1. BiNb2O7 [P21/c]: r2SCAN+rVV10 atomic volume 13 A^3/atom
2. Bi3InTe6 [C2/m, no. 12]: r2SCAN+rVV10 magnetic moment 0.0 μB/atom
3. KTlBr4 [P212121]: r2SCAN+rVV10 magnetic moment 0.0 μB/atom
4. Zr6SnSi2 [P21/m, no. 11]: DFT-r2SCAN atomic volume 21 A^3/atom
5. ScC3N5 [Imm2, no. 44]: r2SCAN+rVV10 formation energy -0.3 eV atom⁻¹
6. ordered CuI0.75Br0.25 [Pm, no. 6]: DFT-HSE06 calculated Eg^dir 2.77 eV
7. LaY2GaO6 [Ibca, no. 73]: DFT-r2SCAN volumetric mass density 5.47 g/cm3, ΔE vs. competing phases 171 meV/atom, E_coh 6.46 eV atom⁻¹
8. NaSr7Ti4V4N16 [Cm, no. 8], nonmagnetic calculation: DFT-r2SCAN formation energy -1.4 eV atom⁻¹